DFT results

We ran PBEsol on the (100) surface plane of La-Cu-Sn compound La$_3$Cu$_2$Sn$_2$ (Immm, orthorhombic) (10.9 Å thick film) and found that its net magnetic moment μ is 0.08 μ_B/atom.